DFT results

| compound | case | theory | remark | result |
|---|---|---|---|---|
| θ-Al2O3 | Hf at the Al position (Hf_Al), most favourable atomic arrangement for each defect charge | r²SCAN | the supercell may bias an open shell's anisotropy; not checked against measurements | formation energy sensitivity to equibiaxial tensile strain in the (001) plane for the defect with charge 0, ∂E_form/∂ε -284 meV/%; strain derivative of the defect formation energy under uniaxial tension along [100], charge state 0 -73 meV/% |
| adsorbed CH3CHC on Ru(0001) | - | optB88-vdW//rev-vdW-DF2 | the same calculation in rev-vdW-DF2 missed its lab check | formation energy referenced to gas-phase CH4 and H2 1.80 eV |
| aminated (001) surface of monoclinic HfO2, bearing bridging NH2 and OH at 3.8 and 3.8 nm⁻², respectively, after adsorbing 1.9 HCl per nm² | reaction HCl(g) → HCl(surface, split or whole), 1.05 nm² supercell | r²SCAN+rVV10 | not checked against measurements; a rebuilt layer, which a real surface needn't reach; the starting surface has a lower form | integral reaction energy at this coverage, averaged from zero coverage -1.96 eV; incremental reaction energy, averaged from 0.9 per nm² up to this coverage -1.99 eV |
| an adlayer of atomic C on N-terminated ε-TaN(10-11) | 1.12 nm² cell | r²SCAN+rVV10//rev-vdW-DF2 | not checked against measurements; the surface itself rearranges | average formation energy per adsorbate with respect to CH4 and H2 gases, 8.9 adsorbates/nm² 2.98 eV; average formation energy per adsorbate with respect to CH4 and H2 gases, 9.8 adsorbates/nm² 3.03 eV; average formation energy per adsorbate with respect to CH4 and H2 gases, 10.7 adsorbates/nm² 3.11 eV; average formation energy per adsorbate with respect to CH4 and H2 gases, 11.6 adsorbates/nm² 3.27 eV |
| 10-cation-layer free-standing (0001) slab of hexagonal wurtzite AlN (P63mc) | 2×2 cell, with 1 × (N³⁻ added on the positive face and N³⁻ taken off on the negative face) per 33 Å² cell | r²SCAN+rVV10 | not checked against measurements | layer-averaged bond length for cation layer 1 (layer 1 at the positive polar face) 1.898 Å; layer-averaged bond length for cation layer 2 (layer 1 at the positive polar face) 1.890 Å; layer-averaged bond length for cation layer 3 (layer 1 at the positive polar face) 1.887 Å; layer-averaged bond length for cation layer 4 (layer 1 at the positive polar face) 1.887 Å; layer-averaged bond length for cation layer 5 (layer 1 at the positive polar face) 1.887 Å; layer-averaged bond length for cation layer 6 (layer 1 at the positive polar face) 1.887 Å |
| CO2 adsorbed on hydroxylated rutile SnO2(110), with 4.7 terminal OH and 4.7 bridging OH per nm² | coverage 0.78 per nm², intact | r²SCAN+rVV10 | - | surface preparation energy (distortion to the adsorption geometry) 0.03 eV; E_def(adsorbate) 0.00 eV; interaction energy of the deformed adsorbate and surface -0.35 eV; change in nonlocal dispersion energy on adsorption -0.16 eV; zero-point energy change upon adsorption (ΔZPE) 0.02 eV; top harmonic vibrational wavenumber of the adsorbate 2404 1/cm |
| freestanding Hf0.5Zr0.5O2 membrane with (-111) faces and 6 cation layers, derived from the monoclinic P21/c polymorph | Hf and Zr in alternate planes, bare, doped with 1 Ti for Hf per 44 Å² cell, dopants in the outermost cation layer | LDA on r²SCAN+rVV10 geometries | not checked against measurements | energy of solution of rutile TiO2 with formation of monoclinic HfO2 0.112 eV per Ti; change in E_vac(dopant side) − E_vac(far side) due to doping 0.17 eV |
| Si–O bond-breaking reaction in aqueous HF2⁻ etching of strained SiO2, modeled at Si(OH)2-O in the ring cluster Si(OH)2O(SiH2O) | 3 added explicit waters, c(etchant) = 1 mol/L, along the associative path | r²SCAN-D4/SMD//B3LYP-D4 | this method missed its lab check | free energy of the pre-reaction complex with respect to the isolated reactants at 25 °C -0.7 kJ/mol; ΔG‡(TS1) vs. separated reactants (Si–F formation + H transfer, 25 °C) 11.3 kJ/mol; relative Gibbs energy of the intermediate adduct (25 °C, separated reactants taken as zero) -38.2 kJ/mol; free energy of the second transition state (Si–O bond breaking and hydrogen transfer) with respect to the isolated reactants at 25 °C -37.4 kJ/mol; G_rel of the product complex (25 °C, reference: infinitely separated reactants) -113.0 kJ/mol |